Q: What does r2SCAN+rVV10 give for a surface Si atom (bonded to 3 O, and to O of the adsorbate; 2.0 Å below the adsorbate-free surface's top heavy atom) beside reacted 2,2,6,6-tetramethyl-3,5-heptanedione (enol) (turned into C12H23O2 (with CH3 from the slab, on Si)) on amorphous SiO2 with 4.1 Si-CH3 per nm² (coverage 0.34 per nm²) (remark: one small patch, and a learned potential made the glass; other products may be lower)?
A: The shortest Si–O bond length is 1.61 Å, the length of the longest silicon–oxygen bond is 1.64 Å and the length of the Si-O bond to the adsorbed species is 1.61 Å.